Computed values

compound; case; functional; remark; result
the reaction CHCHO* → HCO* + CH* on Ru(0001); -; r²SCAN+rVV10//rev-vdW-DF2; not checked against measurements; ΔrE for separately adsorbed species -0.29 eV
CH3 adlayer on the Al/Co-terminated CoAl(110) surface; 0.91 nm² cell; rev-vdW-DF2; "not checked against measurements; a forced packing, past saturation; the program warned about an electronic state"; average adsorption energy per adsorbate at a coverage of 12.1 nm⁻² (negative if bound) -1.36 eV
electron-impact ion-pair formation of Li⁺ and Br⁻ from gas-phase LiBr; -; PBE0-D3(BJ)//ωB97X-D3(BJ); not checked against measurements; 0 K thermochemical threshold energy 6.37 eV
Ni(iPr-amd)2 adsorbed on Al/Ni-terminated NiAl(110) precovered with 21.9 Ni per nm²; 1.64 nm² cell, iPr-amd: N,N'-diisopropylacetamidinate; rev-vdW-DF2; -; "shortest Ni_ads–Ni_surf distance 2.33 angstrom; minimum bond length from adsorbed-species nitrogen to surface nickel 1.91 angstrom; length of the longest C-C bond within the adsorbed species 1.54 angstrom; length of the longest Ni-N bond within the adsorbed species 1.93 angstrom; length of the longest C-N bond within the adsorbed species 1.51 angstrom"
amorphous HfF4; reaction Hf* + 4 F* + 3 HCl(g) → Hf vacancy + HfFCl3(g) + 3 HF(g) at a top Hf atom (originally bonded to 6 F), 1.39 nm² cell; RPBE//r²SCAN+rVV10; "r2SCAN+rVV10 missed its lab check on which materials etch; one site of one small amorphous model"; net reaction energy per atom removed 1.37 eV
amorphous multicomponent oxide with In, Ga and Zn cations in a mole ratio of 4:2:3; "O atom (bonded to 2 In and 1 Zn; to 2 In and 2 Zn without the defect; 2.75 Å from the defect) at an O vacancy holding one H (charge +1; as H on metal; the missing O was bonded to 3 In; nearest metals In at 2.0 Å, In at 2.5 Å, Zn at 2.8 Å, In at 2.9 Å and In at 3.3 Å)"; r2SCAN; "not checked against measurements; a learned potential made the glass; without the cell's charged background, about 0.2 eV higher per unit of positive charge; with the core hole its sign may differ"; "O 1s XPS binding energy shift (initial-state approximation) referenced to the mean of all O sites in the defect-free film 0.02 eV; initial-state O 1s core-level binding energy shift relative to the same atom in the defect-free structure 0.10 eV"
gaseous PBr2⁻; singlet, anion of: phosphorus dibromide; ωB97X-D3(BJ); -; E_ZPE 0.051 eV
gaseous (1,5-cyclooctadiene)(ethylcyclopentadienyl)iridium (Ir(EtCp)(cod)); "C atom (bonded to 2 H and 2 C; C-C 1.50 to 1.52 Å), isolated molecule"; r²SCAN ΔSCF on r²SCAN+rVV10 geometries; its lab check passed, but lacked some of these elements; "C 1s CEBE (vs. vacuum, calibrated to one measured line) 290.64 eV; C 1s BE shift from C with 4 bonded H neighbors in CH4 vapor -0.20 eV; C 1s XPS shift due to initial-state effects, relative to C with 4 bonded H neighbors in CH4 vapor 0.87 eV; core-hole screening part of the C 1s CLS relative to C coordinated to 4 H in an isolated CH4 molecule -1.07 eV"
AlN; Ta_{Al} defect, in its lowest form at each charge; HSE06; not checked against measurements; "relaxation volume at charge +2, Fermi level at the top of the valence band 6.4 Å^3; relaxation volume at charge +2, Fermi level at the bottom of the conduction band 20.4 Å^3; strain derivative of the defect formation energy, dE_f/dε, for biaxial tension in the (001) plane, q = +2, EF at the VBM 21 meV/%; formation energy change per unit tensile strain under [100] uniaxial stress, q = +2, EF at the valence band maximum 7 meV/%"
single O2 molecule in an interstitial position in amorphous 1:5 In-Ga oxide; at a site beside a void where it rests at charge 0 as a triplet O2 molecule, with O bonded to no metal, and O bonded to no metal, Fermi level at the conduction band minimum, against O2 gas; r2SCAN; "a learned potential made the glass; not checked against measurements, and a related check on crystals missed; without dispersion; one site in one model"; "E^f (q = 0) 0.74 eV; E^f (q = -1) 0.14 eV; E^f (q = -2) -0.26 eV"
aqueous conversion of [Ta(C4H2O4)(OH)3(H2O)] (octahedral, singlet, ligand bound by 2 carboxyl O) to [Ta(C4H3O4)(OH)4(H2O)] (octahedral, singlet, ligand bound by 1 carboxyl O, protonated at carboxyl O); "balanced by liquid water; ligand, in any protonation state: maleate"; LC-ωPBE-D3(BJ)/SMD//B3LYP-D4 with no outer waters; not checked against measurements; standard Gibbs energy change at 25 °C 6.5 kJ/mol
amorphous InGaZnO4 with a low mass density of 4.75 g cm⁻³; "O atom (bonded to 2 In and 1 Zn; to 3 In and 1 Zn without the defect; 2.92 Å from the defect) at interstitial H (charge -1; as a hydroxyl; nearest metals In at 2.6 Å, Zn at 2.7 Å, In at 2.7 Å, Ga at 3.0 Å and Ga at 3.1 Å)"; LAK on r²SCAN geometries; "such values missed their lab check; a learned potential made the glass; metals trap two of the electrons, and in HSE06 such forms are almost never as stable as charge +1; the sign means little, as η is near 1"; ¹⁷O quadrupolar coupling constant C_Q 4.35 MHz